Relaxed structures from a DFT study of the reaction SiH2Cl2(g) → SiHCl2* + H* (dissociative adsorption) at neighbouring atoms of two dimers in one row (bare Si and bare Si) on clean Si(001)-2×1

They can include metastable forms and reference structures, such as a clean host or a free molecule. Learned potentials proposed many of the starting structures, and made any amorphous part.

A slab (Cl2H34Si113), relaxed in r2SCAN+rVV10 with the first 64 atoms held:
149
Lattice="15.3748 0 0 0 15.3748 0 0 0 25" pbc="T T F"
H 1.922 0.789 6
H 5.766 0.789 6
H 9.609 0.789 6
H 13.453 0.789 6
H 1.922 3.055 6
H 5.766 3.055 6
H 9.609 3.055 6
H 13.453 3.055 6
H 1.922 4.633 6
H 5.766 4.633 6
H 9.609 4.633 6
H 13.453 4.633 6
H 1.922 6.899 6
H 5.766 6.899 6
H 9.609 6.899 6
H 13.453 6.899 6
H 1.922 8.476 6
H 5.766 8.476 6
H 9.609 8.476 6
H 13.453 8.476 6
H 1.922 10.742 6
H 5.766 10.742 6
H 9.609 10.742 6
H 13.453 10.742 6
H 1.922 12.32 6
H 5.766 12.32 6
H 9.609 12.32 6
H 13.453 12.32 6
H 1.922 14.586 6
H 5.766 14.586 6
H 9.609 14.586 6
H 13.453 14.586 6
Si 1.922 1.922 6.968
Si 5.766 1.922 6.968
Si 9.609 1.922 6.968
Si 13.453 1.922 6.968
Si 1.922 5.766 6.968
Si 5.766 5.766 6.968
Si 9.609 5.766 6.968
Si 13.453 5.766 6.968
Si 1.922 9.609 6.968
Si 5.766 9.609 6.968
Si 9.609 9.609 6.968
Si 13.453 9.609 6.968
Si 1.922 13.453 6.968
Si 5.766 13.453 6.968
Si 9.609 13.453 6.968
Si 13.453 13.453 6.968
Si 0 1.922 8.327
Si 3.844 1.922 8.327
Si 7.687 1.922 8.327
Si 11.531 1.922 8.327
Si 0 5.766 8.327
Si 3.844 5.766 8.327
Si 7.687 5.766 8.327
Si 11.531 5.766 8.327
Si 0 9.609 8.327
Si 3.844 9.609 8.327
Si 7.687 9.609 8.327
Si 11.531 9.609 8.327
Si 0 13.453 8.327
Si 3.844 13.453 8.327
Si 7.687 13.453 8.327
Si 11.531 13.453 8.327
Si 3.88 0 9.693
Si 7.651 0 9.692
Si 11.573 0 9.674
Si 15.33 0 9.672
Si 3.889 3.844 9.675
Si 7.646 3.844 9.676
Si 11.567 3.844 9.694
Si 15.338 3.844 9.693
Si 3.879 7.687 9.694
Si 7.651 7.687 9.693
Si 11.575 7.687 9.673
Si 15.331 7.687 9.673
Si 3.889 11.531 9.675
Si 7.645 11.53 9.676
Si 11.567 11.531 9.694
Si 15.337 11.531 9.693
Si 1.904 0 10.938
Si 9.624 -0.001 10.94
Si 1.939 3.845 10.94
Si 9.594 3.845 10.945
Si 1.904 7.688 10.941
Si 9.627 7.687 10.939
Si 1.938 11.531 10.938
Si 9.594 11.529 10.945
Si 13.452 0 11.122
Si 5.767 3.845 11.127
Si 13.453 7.687 11.123
Si 5.767 11.529 11.127
Si 5.766 0 11.158
Si 13.453 3.846 11.158
Si 5.765 7.688 11.158
Si 13.453 11.529 11.158
Si 1.921 1.922 12.265
Si 9.61 1.92 12.268
Si 1.921 5.766 12.268
Si 9.611 5.768 12.269
Si 1.92 9.611 12.267
Si 9.611 9.607 12.269
Si 1.92 13.453 12.264
Si 9.608 13.453 12.27
Si 13.452 1.907 12.546
Si 13.451 13.468 12.547
Si 5.767 1.936 12.55
Si 5.766 5.753 12.551
Si 13.45 5.783 12.55
Si 5.765 9.621 12.553
Si 13.45 9.592 12.55
Si 5.767 13.438 12.55
Si 0.104 1.807 13.798
Si 11.427 1.808 13.799
Si 3.737 2.035 13.799
Si 7.794 2.032 13.804
Si 3.736 5.655 13.8
Si 7.8 5.658 13.792
Si 0.104 5.883 13.802
Si 11.424 5.894 13.807
Si 0.105 9.492 13.802
Si 11.424 9.484 13.805
Si 3.735 9.724 13.8
Si 7.8 9.713 13.792
Si 3.736 13.341 13.797
Si 7.793 13.336 13.807
Si 0.103 13.567 13.798
Si 11.426 13.568 13.8
Si 2.864 0.001 14.531
Si 0.971 3.844 14.528
Si 10.562 3.851 14.518
Si 2.87 7.689 14.542
Si 0.972 11.53 14.528
Si 10.561 11.525 14.519
Si 8.666 15.372 14.538
Si 8.635 7.685 14.617
Si 8.345 3.848 15.245
Si 8.345 11.521 15.25
Si 0.642 -0.001 15.259
Si 10.89 0.001 15.26
Si 3.194 3.843 15.253
Si 0.644 7.687 15.269
Si 10.913 7.689 15.304
Si 3.195 11.534 15.257
H 7.827 7.687 16.416
Cl 5.593 6.025 17.116
Cl 5.598 9.349 17.127
Si 6.709 7.684 17.444
H 7.281 7.68 18.799

A slab (Cl2H34Si113), relaxed in r2SCAN+rVV10 with the first 64 atoms held:
149
Lattice="15.3748 0 0 0 15.3748 0 0 0 25" pbc="T T F"
H 1.922 0.789 6
H 5.766 0.789 6
H 9.609 0.789 6
H 13.453 0.789 6
H 1.922 3.055 6
H 5.766 3.055 6
H 9.609 3.055 6
H 13.453 3.055 6
H 1.922 4.633 6
H 5.766 4.633 6
H 9.609 4.633 6
H 13.453 4.633 6
H 1.922 6.899 6
H 5.766 6.899 6
H 9.609 6.899 6
H 13.453 6.899 6
H 1.922 8.476 6
H 5.766 8.476 6
H 9.609 8.476 6
H 13.453 8.476 6
H 1.922 10.742 6
H 5.766 10.742 6
H 9.609 10.742 6
H 13.453 10.742 6
H 1.922 12.32 6
H 5.766 12.32 6
H 9.609 12.32 6
H 13.453 12.32 6
H 1.922 14.586 6
H 5.766 14.586 6
H 9.609 14.586 6
H 13.453 14.586 6
Si 1.922 1.922 6.968
Si 5.766 1.922 6.968
Si 9.609 1.922 6.968
Si 13.453 1.922 6.968
Si 1.922 5.766 6.968
Si 5.766 5.766 6.968
Si 9.609 5.766 6.968
Si 13.453 5.766 6.968
Si 1.922 9.609 6.968
Si 5.766 9.609 6.968
Si 9.609 9.609 6.968
Si 13.453 9.609 6.968
Si 1.922 13.453 6.968
Si 5.766 13.453 6.968
Si 9.609 13.453 6.968
Si 13.453 13.453 6.968
Si 0 1.922 8.327
Si 3.844 1.922 8.327
Si 7.687 1.922 8.327
Si 11.531 1.922 8.327
Si 0 5.766 8.327
Si 3.844 5.766 8.327
Si 7.687 5.766 8.327
Si 11.531 5.766 8.327
Si 0 9.609 8.327
Si 3.844 9.609 8.327
Si 7.687 9.609 8.327
Si 11.531 9.609 8.327
Si 0 13.453 8.327
Si 3.844 13.453 8.327
Si 7.687 13.453 8.327
Si 11.531 13.453 8.327
Si 3.881 0 9.693
Si 7.651 0 9.692
Si 11.574 0 9.673
Si 15.33 0 9.672
Si 3.888 3.844 9.675
Si 7.646 3.844 9.676
Si 11.568 3.843 9.695
Si 15.338 3.844 9.693
Si 3.879 7.687 9.694
Si 7.651 7.687 9.693
Si 11.574 7.687 9.673
Si 15.331 7.687 9.673
Si 3.888 11.531 9.675
Si 7.646 11.531 9.676
Si 11.567 11.531 9.694
Si 15.337 11.531 9.693
Si 1.904 0.001 10.936
Si 9.624 -0.001 10.94
Si 1.938 3.844 10.94
Si 9.594 3.843 10.946
Si 1.903 7.686 10.94
Si 9.626 7.687 10.939
Si 1.937 11.532 10.94
Si 9.594 11.53 10.945
Si 13.452 -0.001 11.122
Si 5.767 3.844 11.127
Si 13.453 7.688 11.122
Si 5.767 11.53 11.127
Si 5.767 0 11.158
Si 13.453 3.845 11.159
Si 5.765 7.687 11.157
Si 13.453 11.529 11.159
Si 1.92 1.921 12.265
Si 9.611 1.918 12.269
Si 1.921 5.765 12.268
Si 9.611 5.766 12.268
Si 1.92 9.609 12.267
Si 9.611 9.607 12.268
Si 1.92 13.457 12.265
Si 9.611 13.455 12.269
Si 13.453 1.905 12.546
Si 13.45 5.784 12.549
Si 13.452 13.468 12.547
Si 5.767 1.936 12.551
Si 5.765 5.752 12.552
Si 5.767 9.621 12.551
Si 13.45 9.592 12.55
Si 5.769 13.439 12.551
Si 0.104 1.803 13.799
Si 11.429 1.805 13.801
Si 3.736 2.033 13.799
Si 7.795 2.033 13.805
Si 3.736 5.654 13.8
Si 7.801 5.66 13.792
Si 0.104 5.884 13.802
Si 11.424 5.892 13.805
Si 0.105 9.49 13.803
Si 11.424 9.483 13.805
Si 3.737 9.72 13.797
Si 7.801 9.714 13.793
Si 3.738 13.346 13.797
Si 7.796 13.339 13.805
Si 0.104 13.572 13.8
Si 11.427 13.568 13.801
Si 2.859 0.002 14.532
Si 8.671 -0.001 14.536
Si 0.967 3.843 14.526
Si 10.566 3.849 14.519
Si 2.872 7.688 14.541
Si 0.969 11.532 14.527
Si 10.559 11.525 14.52
Si 8.635 7.687 14.618
Si 3.188 3.842 15.25
Si 8.349 3.85 15.245
Si 3.19 11.533 15.242
Si 8.343 11.524 15.248
Si 0.635 0.001 15.271
Si 10.894 0 15.266
Si 0.648 7.686 15.272
Si 10.914 7.687 15.303
H 7.835 7.692 16.421
Cl 5.622 5.989 17.091
Cl 5.567 9.317 17.095
Si 6.7 7.671 17.431
H 7.25 7.681 18.796

A slab (Cl2H34Si113), relaxed in r2SCAN+rVV10 with the first 64 atoms held:
149
Lattice="15.3748 0 0 0 15.3748 0 0 0 25" pbc="T T F"
H 1.922 0.789 6
H 5.766 0.789 6
H 9.609 0.789 6
H 13.453 0.789 6
H 1.922 3.055 6
H 5.766 3.055 6
H 9.609 3.055 6
H 13.453 3.055 6
H 1.922 4.633 6
H 5.766 4.633 6
H 9.609 4.633 6
H 13.453 4.633 6
H 1.922 6.899 6
H 5.766 6.899 6
H 9.609 6.899 6
H 13.453 6.899 6
H 1.922 8.476 6
H 5.766 8.476 6
H 9.609 8.476 6
H 13.453 8.476 6
H 1.922 10.742 6
H 5.766 10.742 6
H 9.609 10.742 6
H 13.453 10.742 6
H 1.922 12.32 6
H 5.766 12.32 6
H 9.609 12.32 6
H 13.453 12.32 6
H 1.922 14.586 6
H 5.766 14.586 6
H 9.609 14.586 6
H 13.453 14.586 6
Si 1.922 1.922 6.968
Si 5.766 1.922 6.968
Si 9.609 1.922 6.968
Si 13.453 1.922 6.968
Si 1.922 5.766 6.968
Si 5.766 5.766 6.968
Si 9.609 5.766 6.968
Si 13.453 5.766 6.968
Si 1.922 9.609 6.968
Si 5.766 9.609 6.968
Si 9.609 9.609 6.968
Si 13.453 9.609 6.968
Si 1.922 13.453 6.968
Si 5.766 13.453 6.968
Si 9.609 13.453 6.968
Si 13.453 13.453 6.968
Si 0 1.922 8.327
Si 3.844 1.922 8.327
Si 7.687 1.922 8.327
Si 11.531 1.922 8.327
Si 0 5.766 8.327
Si 3.844 5.766 8.327
Si 7.687 5.766 8.327
Si 11.531 5.766 8.327
Si 0 9.609 8.327
Si 3.844 9.609 8.327
Si 7.687 9.609 8.327
Si 11.531 9.609 8.327
Si 0 13.453 8.327
Si 3.844 13.453 8.327
Si 7.687 13.453 8.327
Si 11.531 13.453 8.327
Si 3.88 -0.001 9.695
Si 7.651 0 9.694
Si 11.573 -0.001 9.676
Si 15.33 0 9.675
Si 3.888 3.844 9.675
Si 7.645 3.845 9.677
Si 11.563 3.845 9.696
Si 15.334 3.843 9.692
Si 3.879 7.687 9.692
Si 7.652 7.687 9.691
Si 11.577 7.686 9.672
Si 15.33 7.688 9.673
Si 3.89 11.531 9.673
Si 7.647 11.531 9.674
Si 11.573 11.534 9.69
Si 15.341 11.531 9.694
Si 9.624 0.001 10.945
Si 1.934 3.839 10.935
Si 1.903 7.685 10.938
Si 9.628 7.684 10.936
Si 1.942 11.528 10.941
Si 9.601 11.538 10.936
Si 1.904 15.372 10.943
Si 9.59 3.849 10.951
Si 13.452 0.001 11.127
Si 5.767 3.845 11.128
Si 13.453 7.687 11.125
Si 5.767 11.532 11.124
Si 5.766 0 11.159
Si 13.449 3.846 11.16
Si 5.765 7.685 11.153
Si 13.455 11.531 11.158
Si 9.626 9.614 12.244
Si 1.921 1.921 12.268
Si 9.606 1.923 12.272
Si 1.914 5.759 12.259
Si 9.604 5.772 12.279
Si 1.923 9.605 12.267
Si 1.925 13.449 12.27
Si 9.608 13.453 12.274
Si 5.767 9.62 12.54
Si 13.452 9.595 12.548
Si 5.766 1.936 12.552
Si 13.449 1.909 12.551
Si 5.765 5.754 12.553
Si 13.443 5.783 12.553
Si 5.768 13.438 12.551
Si 13.453 13.466 12.552
Si 7.819 9.716 13.748
Si 0.104 1.809 13.801
Si 11.421 1.816 13.804
Si 3.737 2.036 13.802
Si 7.791 2.034 13.807
Si 3.728 5.651 13.786
Si 7.794 5.664 13.808
Si 0.102 5.879 13.798
Si 11.418 5.897 13.814
Si 0.107 9.494 13.802
Si 11.424 9.488 13.797
Si 3.741 9.716 13.8
Si 3.742 13.338 13.805
Si 7.792 13.333 13.81
Si 0.108 13.562 13.803
Si 11.426 13.567 13.807
Si 2.867 0 14.534
Si 0.975 3.845 14.532
Si 10.551 3.857 14.531
Si 2.863 7.682 14.535
Si 0.982 11.527 14.538
Si 10.558 11.524 14.523
Si 8.663 15.371 14.54
Si 8.63 7.698 14.63
Si 8.333 11.503 15.243
Si 0.644 -0.001 15.258
Si 10.886 0.004 15.26
Si 3.2 3.85 15.257
Si 8.331 3.849 15.256
Si 0.637 7.685 15.264
Si 10.916 7.701 15.309
Si 3.21 11.525 15.263
H 5.91 9.317 16.168
H 7.894 7.865 16.405
Cl 5.411 6.607 17.027
Si 6.551 8.288 17.001
Cl 6.929 8.97 18.864
